Compound & Space group & Method & Result & experiment \\
\hline
C4H6FKN2O6S & P-1 & r²SCAN+rVV10 & shear modulus 8.9 GPa; Young's modulus 23.6 GPa; Poisson ratio 0.33; density 2.11 g/cm³; hydrostatic bulk modulus 22.2 GPa; universal anisotropy index 3.8 & - \\
Ba5Ga2As6 & No. 55 & r²SCAN+rVV10 & plasma frequency 0.31 eV; rms Fermi velocity 1.81 ×10⁵ m/s; lowest plasma frequency 0.13 eV; highest plasma frequency 0.47 eV; resistivity times mean free path along best axis 485 ×10⁻¹⁶ Ω m² & - \\
ScSe2 & No. 12 & r2SCAN & distance to the next valence band 0.63 eV & - \\
Y2ScCu & No. 99 & r2SCAN & magnetisation 0.18 T; spin polarisation at Fermi level -19 % & - \\
Mg3ZrTi2N6 & No. 12 & r2SCAN & r2SCAN gap without the coupling 0.87 eV & - \\
Sr2ZnSn3 & No. 194 & r2SCAN & reflectance (450 nm) 55 %; reflectance (550 nm) 54 %; reflectance (633 nm) 55 %; reflectance (650 nm) 55 % & - \\
Fe2IrO6 & P42/mnm & HSE06 & calculated least direct gap 0.62 eV & - \\
Nb2V3Si4 & No. 14 & r2SCAN & states at the Fermi level 0.69 per eV per atom & - \\
Ba2La3Si3O12F & P63/m & r²SCAN shifted to the HSE06 gap & refractive index at long wavelengths 1.76; electronic permittivity 3.11; refractive index at 589 nm 1.78; birefringence at long wavelengths 0.007; birefringence at 589 nm 0.007; Abbe number 59 & - \\
tetragonal rutile stannic oxide & - & r2SCAN & hole mass (in the ab plane) 1.4 m_e; hole mass (along c) 1.9 m_e & - \\
Rb2Ti6O13 (rubidium hexatitanate) & No. 12 & r2SCAN & mean Bader basin volume (Rb) 23.5 Å³; mean Bader basin volume (Ti) 7.1 Å³; mean Bader basin volume (O) 13.9 Å³ & - \\
YNiSn & No. 62 & r2SCAN & field gradient Vzz (Y) -1.59 ×10²¹ V/m²; field gradient's asymmetry (Y) 0.96; field gradient Vzz (Ni) 2.17 ×10²¹ V/m²; field gradient's asymmetry (Ni) 0.97; quadrupole coupling size (Ni) 8.49 MHz; highest NQR line (Ni) 4.86 MHz & - \\
CuMoO4 & P21/c & r²SCAN shifted to the HSE06 gap & refractive index at long wavelengths 2.10; electronic permittivity 4.40; refractive index at 589 nm 2.16; birefringence at long wavelengths 0.113; birefringence at 589 nm 0.134; Abbe number 24 & - \\
Mg7Si8O22F2 & Pnnm & HSE06 & calculated band gap 6.91 eV & - \\
K2CaNb2O7 & I4/mmm & HSE06 & calculated band gap 2.89 eV & - \\
InSnBr2Cl & Imm2 & r2SCAN & r2SCAN gap without the coupling 0.87 eV & - \\
HgTl2Te & No. 166 & r²SCAN+rVV10 & energy of formation -0.23 eV per atom & - \\
C13H17NO4 & No. 2 & r²SCAN+rVV10 & mean Bader basin volume (C) 8.9 Å³; mean Bader basin volume (H) 6.2 Å³; mean Bader basin volume (O) 16.3 Å³; mean Bader basin volume (N) 12.8 Å³ & - \\
TmNiP & P63/mmc & r2SCAN & plasma frequency 3.73 eV; rms Fermi velocity 4.57 ×10⁵ m/s; resistivity times mean free path 17.2 ×10⁻¹⁶ Ω m²; lowest plasma frequency 3.37 eV; highest plasma frequency 3.89 eV; resistivity times mean free path along best axis 16.9 ×10⁻¹⁶ Ω m² & - \\
SrAg3Sb2 & C2/m & r²SCAN+rVV10 & mean Bader basin volume (Sr) 20.5 Å³; mean Bader basin volume (Ag) 20.5 Å³; mean Bader basin volume (Sb) 32.0 Å³ & - \\
YMgCu4 & No. 216 & r2SCAN & unscreened plasma energy of free electrons 4.64 eV; lowest plasmon 10.16 eV; plasmonic quality −ε1/ε2 at 633 nm 0.87; sunlight absorbed by an opaque piece 33 %; daylight through a 10 nm film 34 %; mean interband ε2 from 800 to 2500 nm 51 & - \\
CuAgGa & No. 129 & r2SCAN & states at the Fermi level 0.23 per eV per atom & - \\
Ce4RuAt5 & No. 12 & r²SCAN+rVV10 & volume 38.9 Å³ per atom & - \\
Rh2Sb & Pnma & r2SCAN & states at the Fermi level per eV per atom of its element (Rh 4d) 0.77; states at the Fermi level per eV per atom of its element (Sb 5s) 0.030; states at the Fermi level per eV per atom of its element (Sb 5p) 0.21 & - \\
Sc2In4O9 & No. 165 & r²SCAN + spin-orbit coupling & valence spin splitting 0.00 meV; valence spin splitting coefficient α 0.00 eV Å; conduction spin splitting 0.00 meV; conduction spin splitting coefficient α 0.00 eV Å & - \\
BiInO3 & R3c & r²SCAN shifted to the HSE06 gap + spin-orbit coupling & refractive index at 589 nm (across c) 2.43; refractive index at 589 nm (along c) 2.34 & - \\
AgCuF3 & No. 123 & r²SCAN+U & largest spin moment within a sphere 0.80 μB & - \\
NaCu2CmF8 & No. 97 & r²SCAN+U & mean Bader basin volume (Na) 8.1 Å³; mean Bader basin volume (Cu) 10.2 Å³; mean Bader basin volume (Cm) 16.2 Å³; mean Bader basin volume (F) 13.7 Å³ & - \\
ZnCO3 (zinc(II) carbonate) & No. 62 & r2SCAN & hydrostatic bulk modulus 127 GPa & ZnCO3 (R-3c): bulk modulus 124 GPa \\
Hf2CoPt9 & No. 123 & r2SCAN & volume 15.6 Å³ per atom & - \\
TiV2B6 & No. 191 & r2SCAN & quadrupole coupling size (V) 2.94 MHz; highest NQR line (V) 0.629 MHz; field gradient Vzz (B) 0.30 ×10²¹ V/m²; field gradient's asymmetry (B) 0.85; quadrupole coupling size (B) 0.291 MHz; highest NQR line (B) 0.162 MHz & - \\
Ba4Y2Cu6NiO15 & No. 8 & r²SCAN+U & magnetisation 0.011 T; spin polarisation at Fermi level -6 % & - \\